First-principles data

1. hydroxylated α-Al₂O₃(0001) surface with 15.3 bridging OH groups per nm², F atom (bonded to Sn; one of 2 alike) of intact adsorbed SnF4, adsorption density 0.73 nm⁻²: HSE06 ΔSCF on r2SCAN+rVV10 geometries (remark: not checked against measurements; at best metastable, as a reacted form is lower; a bond of the surface opens) F 1s binding energy minus that of F bonded to Sn in gaseous SnF₄ -4.80 eV
2. α-cristobalite SiO2(101) with 4.9 Si-CH3 per nm², F atom (bonded to C of the surface) of reacted F2 (split into CH3F (with CH3 from the slab, with no bond to the surface) and F (on Si)), coverage 0.61 per nm²: r2SCAN ΔSCF on r2SCAN+rVV10 geometries (remark: not checked against measurements; other products may be lower) BE(F 1s) − BE(F 1s, F bonded to F in F₂ gas) -5.30 eV, fluorine 1s binding energy shift excluding final-state relaxation (measured from F bonded to one neighbouring F in F₂ vapour) -3.87 eV, screening contribution to the F 1s binding energy shift vs. F bonded to F in gaseous F₂ -1.43 eV